Simulation summary

hybrid DFT (HSE06) gives VIrSn intermetallic (space group No. 216) a lowest optical phonon at the zone centre (negative if imaginary) of 200.2 cm⁻¹.
rev-vdW-DF2 gives RbCdAsBr3Cl3 (space group No. 1) a calculated band gap of 3.19 eV.
DFT-PBEsol gives BaPt2Au3 intermetallic (space group No. 65) a volume of 20.3 Å³ per atom.
DFT-PBEsol gives sodium oxide (NaO8) (space group No. 22) an energy of formation of -0.36 eV per atom.
PET-MAD-S 1.6 (machine-learned potential) gives strontium hexafluorogermanate (space group No. 225) (remark: without LO-TO splitting) a top optical phonon of 656 cm⁻¹.
DFT-PBEsol gives LaCaNi4In2 intermetallic (space group No. 187) a resistivity at 300 K of 20.6 μΩ cm.
DD-r2SCANH+SOC gives BaAl2Se2Te2 (space group No. 66) ([100] axis strained uniaxially by +2%) a calculated band gap of 3.37 eV.
CHGNet 0.3.0 (machine-learned potential) gives AlBAs2 (space group No. 160) ([1-100] axis strained uniaxially by -1%) an energy relative to the unstrained cell of 0.530 meV/atom and a uniaxial stress, positive in tension of -0.885 GPa.